According to PBEsol, neutral lithium at an interstitial site (Li_i) in ordered Ga0.125Al0.875P (#156) (48-atom supercell, elemental reference states) has a formation energy of 0.42 eV. At the HSE06 level, a neutral In interstitial in ScIn2Ga2N5 (Cm) (30-atom cell) shows a theoretical widest gap near the Fermi level of 0.914 eV and a theoretical gap between filled and empty levels of 0.000 eV. According to PBEsol, the (10-10) surface of SrAu2Cu (R-3m) (6.4 Å film) (remark: doubtful) has a density of states within about 0.2 eV of the Fermi level of 0.398 states/eV per atom. According to rVV10, a 2D slab of Co2NbTe3 (#11) (1-layer slab) has a theoretical band gap of 0.00 eV. At the r2SCAN level, neutral antisite aluminum on the silver sublattice (Al_Ag) in Ag2Al3La (#191) (36-atom supercell, elemental reference states) shows a formation energy of 0.53 eV. At the PBEsol level, a neutral cadmium-site vacancy (V_Cd) (site 2 of 2) in Cd3SnTe4 (#121) (calculated in a cell of 32 atoms) shows a theoretical widest gap near the Fermi level of 0.505 eV and a theoretical gap between filled and empty levels of 0.000 eV. At the PBE0-1/3 level, K2Li4SbAs (Pmm2) shows a volume of 25.2 Å³/atom. Measurements on bulk CMo2 (hexagonal, L'3 type, P63/mmc) find a band gap of 0 eV (a metal, no gap). According to HISS+SOC, the CMo2 (0 1 0) surface (#58) (7.8 Å thin film) has a theoretical band gap of 0.00 eV. According to HSE06, WMoIr3Co3 (P-6m2) has a density of states within about 0.4 eV of the Fermi level of 0.327 states/eV per atom, a spin polarisation near the Fermi level of -10.02 % and a largest spin moment on one atom of 1.795 μB. According to LDA, neutral oxygen at an interstitial site (O_i) in Co7Ge6Ti4 (#229) (34-atom supercell, elemental reference states) (remark: doubtful: it includes the strain energy of another functional's geometry) has a formation energy of -1.64 eV. At the r2SCAN+D3(BJ)-ATM level, a tellurium substitutional on antimony (Te_Sb) (site 2 of 2) in S2Sb (#12) (on 1 of 12 sublattice sites) shows a substitution energy of 1.92 eV. At the HSE06 level, a neutral Po vacancy in K2Po (Fm-3m) (24-atom cell) shows a theoretical widest gap near the Fermi level of 1.249 eV and a theoretical gap between filled and empty levels of 0.914 eV.